Calculated properties

compound	case	functional	remark	result
Al_Hf–V_O pair at the 180° (010) DW in polar o-phase HfO2 (Pca2_1)	with the tetragonal pattern kept and the polar layers in register, charge +1, defect at (0, 0, 0) and (0.25, -0.25, 0.25) of the non-polar parent's cell, 3-fold O site, one defect per 53 Å² of wall	PBEsol on r2SCAN+rVV10 geometries	not checked against measurements; the defect partly reverses its neighbours; the wall slides freely from some places; uncorrected for its images' field, which can attract the wall	defect binding energy at the domain wall, where positive values favor binding 0.347 eV
Zr on the Hf sublattice at the 180° domain boundary on (010) in polar orthorhombic Hf0.5Zr0.5O2 (Pca2_1, No. 29)	with the tetragonal pattern kept and the polar layers in register, cations ordered in planes that alternate along c, at +1% biaxial strain across the polar axis, charge 0, defect at (0, 0, 0) of the non-polar parent's cell, one defect per 53 Å² of wall	r2SCAN+rVV10	not checked against measurements	defect binding energy at the domain wall, where positive values favor binding 0.020 eV; magnitude of the defect energy difference between the two domains 0.000 eV
magnesium substituting for aluminum at the 180-degree domain wall on (21-30) in wurtzite AlN	an IDB* with a kink every 2½ cells, whose step moves those kinks, charge -1, one defect per 82 Å² of wall	LDA on r2SCAN+rVV10 geometries	not checked against measurements; uncorrected for its images' field, which can attract the wall	defect binding energy at the domain wall, where positive values favor binding 0.077 eV; magnitude of the defect energy difference between the two domains 0.000 eV
carbon substituting for nitrogen at the 180-degree domain wall on (21-30) in wurtzite AlN	an IDB* with a kink every 2½ cells, whose step moves those kinks, charge -1, one defect per 82 Å² of wall	r2SCAN on r2SCAN+rVV10 geometries	not checked against measurements; uncorrected for its images' field, which can attract the wall	defect binding energy at the domain wall, where positive values favor binding 0.014 eV; magnitude of the defect energy difference between the two domains 0.000 eV